{"compound": "magnesium lanthanum copper phosphide MgLaCuP2", "space_group": "P3m1", "system": "-0.8% biaxial strain in the (11-20) plane", "method": "r²SCANh+SOC", "cell volume per atom [Å^3/atom]": 20.4}
{"compound": "Sc6Bi2PS3", "space_group": "C2/m", "method": "LDA", "cell volume per atom [Å^3/atom]": 19.5}
{"compound": "Ti2CSi MAX phase", "method": "mBEEF", "cell volume per atom [Å^3/atom]": 12.7}
{"compound": "GeSi11C2", "space_group": "R3m", "method": "HSE06", "cell volume per atom [Å^3/atom]": 17.4}